- WRhPt(100) slab in I4mm, tetragonal, slab thickness = 11.0 Å: PET-OMat-S (machine-learned potential) surface energy per unit area 2.53 J/m²